DFT results

| Formula | Space group | Theory | Interband ε2 (0.5 eV) | Interband ε2 (0.75 eV) | Interband ε2 (1 eV) | Interband ε2 (1.25 eV) | Interband ε2 (1.5 eV) | Interband ε2 (2 eV) |
|---|---|---|---|---|---|---|---|---|
| Zr10Ge6C | P-31m | r²SCAN | 58 | 28 | 27 | 18 | 16 | 18 |